First-principles data

| formula | method | remark | shortest I–Sc bond length between adsorbate and surface [Å] | Al–Br bond length in the adsorbate [Å] | Al–I bond length in the adsorbate [Å] |
|---|---|---|---|---|---|
| AlBrI$_3$(ads) on Al$_3$Sc(111) with Al/Sc termination | rev-vdW-DF2 | some starts fell apart, so it may be short-lived | 3.09 | 2.27 | 2.62 |